{"compound": "Y3PdZn3Si2", "space_group": "P31m", "system": "neutral Zn-on-Si antisite, 27-atom cell", "method": "MS-PBEl", "density of states within about 0.4 eV of the Fermi energy [states/eV per atom]": 0.446}
{"compound": "Ca3Mg2In2", "space_group": "Immm", "method": "HSE06 hybrid DFT", "computed bandgap energy [eV]": 0.0}
{"compound": "SrCuIn3", "space_group": "No. 107", "method": "r2SCAN+SOC", "remark": "doubtful: it includes the strain energy of another functional's geometry", "formation energy per atom [eV atom⁻¹]": -0.4}
{"compound": "CuP2BiSe6", "space_group": "No. 148", "method": "r2SCAN+D3(BJ)", "CBM effective mass [mₑ]": 0.21}
{"compound": "PdCo2NiGe2 (11-20)", "space_group": "No. 156", "system": "4.0 Å thick film", "method": "EV93", "net spin moment [μ_B/atom]": 0.6}
{"compound": "Zr2Cu2GeSiAs2", "space_group": "No. 115", "system": "neutral zirconium vacancy (VZr), cell size N_atoms = 32", "method": "r2SCAN meta-GGA", "density of states within about 0.4 eV of the Fermi energy [states/eV per atom]": 0.276}
{"compound": "La3Rh2AgIn3", "space_group": "No. 157", "system": "neutral rhodium antisite on the lanthanum site (RhLa), 27-atom simulation cell, with respect to the elemental phases", "method": "PET-MAD-S 1.6 (machine-learned potential)", "formation enthalpy [eV]": 2.5}
{"compound": "Sc2Hf2Ir3", "space_group": "R-3m", "system": "Pd substituting for Ir (11-fold site), 1 in 21", "method": "optB88-vdW", "remark": "doubtful: it includes the strain energy of another functional's geometry", "energy of substitution [eV]": 1.0}
{"compound": "β-MoSi2", "space_group": "P6222", "system": "Pt substituting for Si, 1 in 18", "method": "MACE-MPA-0 (machine-learned potential)", "energy of substitution [eV]": 0.8}
{"compound": "Ba2LaTi2O7", "space_group": "I4/mmm", "system": "neutral O vacancy (site 3 of 3), 24-atom cell, from the pure elements", "method": "DFT-LDA", "remark": "doubtful: it includes the strain energy of another functional's geometry", "formation enthalpy [eV]": 6.4}
{"compound": "WRh5", "space_group": "Amm2", "system": "(010) surface, 6.8 Å film", "method": "HSE06 hybrid DFT", "density of states within about 0.2 eV of the Fermi energy [states/eV per atom]": 0.787}
{"compound": "TaCrAlC", "space_group": "No. 187", "system": "neutral aluminum vacancy (VAl) (next to 6 Al and 6 Ta), cell size N_atoms = 32", "method": "DFT (PBEsol)", "density of states within about 0.4 eV of the Fermi energy [states/eV per atom]": 0.694, "highest spin moment of any atom [μ_B]": 0.001}
{"compound": "Ca2Rh", "space_group": "No. 225", "method": "r2SCAN+SOC", "density of states within about 0.4 eV of the Fermi energy [states/eV per atom]": 0.609}
{"compound": "RuP3", "space_group": "No. 2", "method": "r2SCAN meta-GGA", "cell parameter a [Å]": 5.895, "lattice parameter b [Å]": 5.952, "c [Å]": 8.117, "mass per unit volume [g cm⁻³]": 5.263, "average nearest-neighbor distance [Å]": 2.228, "closest atom–atom distance [Å]": 2.185}
{"compound": "Ag", "space_group": "Fm-3m", "system": "(311) surface, 8.6 Å film", "measured": "Ag (fcc, Fm-3m): work function 4.31 eV (thermionic)", "method": "r2SCAN meta-GGA", "work function [eV]": 4.2}
{"compound": "A15 Nb3Rh", "system": "tungsten-for-niobium substitution (WNb), with 8.33% tungsten", "method": "r2SCAN meta-GGA", "density of states within about 0.4 eV of the Fermi energy [states/eV per atom]": 0.863}
{"compound": "Pb4SSe2Te", "space_group": "R3m", "system": "(11-20) surface, 8.7 Å film", "method": "HSE06 hybrid DFT", "average nearest-neighbor distance [Å]": 2.834, "film thickness (nucleus to nucleus) [Å]": 7.053, "closest atom–atom distance [Å]": 2.726}
{"compound": "SrSbAsO6", "space_group": "P312", "system": "(11-20) surface, 10.2 Å film", "method": "DFT (PBEsol)", "E_surf [J/m²]": 1.0}
{"compound": "BaMnPtO6", "space_group": "No. 149", "system": "neutral platinum antisite on the manganese site (PtMn), cell size N_atoms = 54", "method": "r2SCAN+rVV10", "total spin moment ms of the cell [μ_B]": 3, "highest spin moment of any atom [μ_B]": 2.378}
{"compound": "titanium trialuminide", "space_group": "No. 139", "system": "platinum-for-aluminum substitution (PtAl) (site 4 of 5), with 8.33% platinum", "method": "optB86b-vdW", "density of states within about 0.4 eV of the Fermi energy [states/eV per atom]": 0.529}
{"compound": "AuCu2In4 (100)", "space_group": "No. 12", "system": "7.1 Å thick film", "method": "DFT-LDA", "computed bandgap energy [eV]": 0.0}
{"compound": "Ni9AlGe2", "space_group": "No. 123", "system": "neutral aluminum vacancy (VAl), 48-atom simulation cell, with respect to the elemental phases", "method": "SevenNet-0 (machine-learned potential)", "formation enthalpy [eV]": 3.2}
{"compound": "USiSe (100)", "space_group": "No. 139", "system": "3.9 Å thick film", "method": "DFT-LDA", "density of states within about 0.2 eV of the Fermi energy [states/eV per atom]": 2.673, "near-EF spin polarization [%]": 86.96, "highest spin moment of any atom [μ_B]": 1.696}
{"compound": "Sc4FeRh3 (100)", "space_group": "No. 139", "system": "11.2 Å thick film", "method": "r2SCAN meta-GGA", "remark": "doubtful: the cell isn't fully relaxed", "work function [eV]": 4.0}